DFT results

According to transition-state theory on HSE06-D3(BJ)//r2SCAN+rVV10 (no better than guessing on published processes), the initial uptake of Ge2H6 with no inhibitor on bare Si0.5Ge0.5(100), with buckled dimers (p(2×2)) versus amorphous SiO2 with 4.1 OH per nm² (precursor at 10 Pa) (remark: r2SCAN+rVV10 missed its lab check on sticking probabilities; first steps on ideal surfaces, not a film's selectivity; one patch of a glass that a learned potential made; the slab has a lower form; this approach missed its lab check on selectivity; uptake on bare SiGe may be too low) has a log10 of the uptake rate on bare SiGe over that on SiO2 (400 °C) of 12.4.